compound & symmetry & case & functional & remark & result \\
\hline
tetragonal ZrNbN(100) & P4/nmm, No. 129 & 8.2 Å thick layer & optB86b-vdW & - & density of states within about 0.2 eV of the Fermi level 0.741 states/eV per atom \\
cubic Cs₂UBr₆ & Fm3̄m, No. 225 & - & MGGAC & doubtful & density of states within about 0.2 eV of the Fermi level 0.809 states/eV per atom; spin polarisation near the Fermi level 100 % \\
tetragonal MgTa₄Rh₅ & P4/mmm, No. 123 & - & HSE & - & density of states within about 0.2 eV of the Fermi level 0.645 states/eV per atom \\
ZrVSe4 & P21 & (100) surface, 11.1 Å film & HSEsol & doubtful: the cells may differ in a second way, such as a distortion that only some of them made, so their differences needn't come from the stated change & density of states within about 0.2 eV of the Fermi level 0.207 states/eV per atom; spin polarisation near the Fermi level 30.34 %; largest spin moment on one atom 1.549 μB \\
monoclinic SrNi₂In₂(001) & C2/m, No. 12 & 9.6 Å thick layer & r2SCAN+rVV10 & doubtful & density of states within about 0.2 eV of the Fermi level 0.736 states/eV per atom \\
LaPdGeP & P4/nmm & (100) surface, 10.4 Å film & HSE12s & - & density of states within about 0.2 eV of the Fermi level 0.489 states/eV per atom \\
monoclinic Ti₃InN(100) & C2/m, No. 12 & 4.4 Å thick layer & r²SCAN & - & density of states within about 0.2 eV of the Fermi level 0.977 states/eV per atom \\
tetragonal ScCoNiGe₂(100) & I4̄m2, No. 119 & 3.8 Å thick layer & r²SCAN & - & density of states within about 0.2 eV of the Fermi level 0.525 states/eV per atom; spin polarisation near the Fermi level 24.08 % \\
YNbSi & P4/nmm & (100) surface, 5.9 Å film & r2SCAN+D3(BJ) & - & density of states within about 0.2 eV of the Fermi level 1.134 states/eV per atom \\
Y5PtTe4 & I4/mmm & (110) surface, 8.9 Å film & r²SCAN & - & density of states within about 0.2 eV of the Fermi level 0.657 states/eV per atom \\
tetragonal Ir₂Rh(101) & P4/mmm, No. 123 & 10.5 Å thick layer & r2SCAN+SOC & - & density of states within about 0.2 eV of the Fermi level 1.138 states/eV per atom \\
hexagonal CrIr₅(101̄0) & P6̄2m, No. 189 & 4.1 Å thick layer & PBEsol+SOC & - & density of states within about 0.2 eV of the Fermi level 1.477 states/eV per atom; largest spin moment on one atom 1.898 μB; largest orbital moment on one atom, in size 0.079 μB \\